Simulation summary

| Crystal | Space group | Case | Method | Result |
|---|---|---|---|---|
| As1 Mg1 O6 Rh1 | No. 163 | - | r2SCAN | ΔHf -1.47 eV per atom |
| Mn | P4132 | - | r2SCAN | real dielectric function ε1(633 nm) 2.8; imaginary dielectric function ε2(633 nm) 23 |
| cubic perovskite rubidium lead trichloride | - | - | r²SCAN+rVV10 | me* (DOS) 0.97 mₑ; NC (300 K) 2.4e+19 per cm³; CB1–CB2 separation 0.00 eV; hole effective mass mp* 0.21 mₑ; density-of-states mass md* for holes 0.20 mₑ; 300 K effective density of valence-band states NV 2.3e+18 per cm³ |
| Ga1 N3 Zr4 | No. 194 | - | HSE06 | theoretical energy gap 0.00 eV |
| Bi2 Cs3 K1 Na2 | No. 156 | - | r²SCAN+rVV10 | electron occupation of the 5p subshell per cesium atom 6.0; centroid of the occupied Cs 5p PDOS (E_VBM = 0) -9.62 eV; electron occupation of the 3p subshell per potassium atom 6.0; centroid of the occupied K 3p PDOS (E_VBM = 0) -15.13 eV; electron occupation of the 6s subshell per bismuth atom 1.8; centroid of the occupied Bi 6s PDOS (E_VBM = 0) -8.99 eV |
| Au3 Ga1 In4 Sr2 | No. 115 | - | r2SCAN | real dielectric function ε1(633 nm) -14; imaginary dielectric function ε2(633 nm) 15 |
| Ag1 In3 Sc2 | No. 25 | - | r2SCAN | abs. cross section per particle volume (small sphere in water, 400–700 nm) 14 μm²/μm³; abs. cross section per particle volume (small sphere in water, 700–1350 nm) 5.2 μm²/μm³ |
| SrIrSb2 | Immm | - | r²SCAN+rVV10 | absorptive part of the interband relative permittivity at 0.5 eV 28; absorptive part of the interband relative permittivity at 0.75 eV 16; absorptive part of the interband relative permittivity at 1 eV 16; absorptive part of the interband relative permittivity at 1.25 eV 19; absorptive part of the interband relative permittivity at 1.5 eV 16; absorptive part of the interband relative permittivity at 2 eV 13 |
| Br2 Ge3 La3 | No. 12 | - | r²SCAN+rVV10 | reflectivity at 450 nm 39 %; reflectivity at 550 nm 37 %; reflectivity at 633 nm 35 %; reflectivity at 650 nm 35 % |
| ordered Ba0.5Sr0.5O | No. 123 | - | r²SCAN shifted to the HSE06 gap | n(0) 1.88; ion-clamped dielectric constant 3.52; refractive index at 589 nm 1.92; long-wavelength Δn 0.000; optical anisotropy Δn (589 nm) 0.000; Abbe no. 31 |
| TlSmP2Se6 | P21 | - | r²SCAN+rVV10 | electron band mass 1.30 mₑ |
| B2 Co1 Nb2 | No. 127 | - | r2SCAN | electron occupation of the 4d subshell per niobium atom 4.2; DOS-weighted average of E − EF over occupied Nb 4d states -3.41 eV; electron occupation of the 3d subshell per cobalt atom 7.6; DOS-weighted average of E − EF over occupied Co 3d states -3.21 eV; electron occupation of the 2p subshell per boron atom 2.6; DOS-weighted average of E − EF over occupied B 2p states -4.09 eV |
| C1 Fe1 Mg1 Rh2 | No. 123 | - | r2SCAN | magnetization M 0.00 μB per atom |
| B4 Mn2 W1 | No. 71 | - | r2SCAN | electron occupation of the 5d subshell per tungsten atom 4.9; DOS-weighted average of E − EF over occupied W 5d states -5.15 eV; electron occupation of the 3d subshell per manganese atom 5.8; DOS-weighted average of E − EF over occupied Mn 3d states -2.88 eV; electron occupation of the 2p subshell per boron atom 2.6; DOS-weighted average of E − EF over occupied B 2p states -6.30 eV |
| Ag1 Br6 Na1 Pu1 | No. 163 | - | r²SCAN+rVV10 | effective hole mass parallel to the ab plane 3.1 mₑ; hole effective mass along the c axis 3.4 mₑ |
| Br6 Hg1 Rb1 Ru1 | No. 149 | - | r²SCAN+rVV10 | ΔHf -0.76 eV per atom |
| Cl4 In1 K1 Rb2 | No. 10 | - | r²SCAN+rVV10 | mean Rb Bader volume 28.4 Å³; mean K Bader volume 21.7 Å³; mean In Bader volume 32.0 Å³; mean Cl Bader volume 38.0 Å³ |
| Cs1 O6 Ru1 Te1 | No. 74 | - | r²SCAN shifted to the HSE06 gap | theoretical onset energy in excess of the band gap Eg 0.16 eV; direct absorption onset at α = 10 μm⁻¹ 2.45 eV; direct-transition absorption coefficient α(589 nm) 0.00 per μm; limiting efficiency of a 0.5-micrometre-thick solar cell based on the direct absorption spectrum 16.2 % |
| full-Heusler Co2TiSi | - | - | r2SCAN | abs. cross section per particle volume (small sphere in water, 400–700 nm) 4.0 μm²/μm³; abs. cross section per particle volume (small sphere in water, 700–1350 nm) 3.0 μm²/μm³ |
| Al2 Pd1 | No. 225 | - | r2SCAN | shortest Pd–Al distance 2.56 angstrom |
| As1 Bi1 La4 Sb2 | No. 10 | 121Sb Mössbauer spectrum | r²SCAN+rVV10 | ⟨δ⟩ relative to InSb 1.04 mm/s |
| Ba2 O4 Sb1 | No. 139 | - | r2SCAN | abs. cross section per particle volume (small sphere in water, 400–700 nm) 1.3 μm²/μm³; abs. cross section per particle volume (small sphere in water, 700–1350 nm) 27 μm²/μm³ |
| Mg1 Si2 | No. 166 | - | r2SCAN | silicon 3p density of states at the Fermi energy per eV per silicon atom 0.18 |
| Ba2 Mn1 Sb1 Se5 | No. 36 | - | r²SCAN+rVV10 | Fermi-level density of states g(EF) in the presence of SOC 0.40 per eV per atom |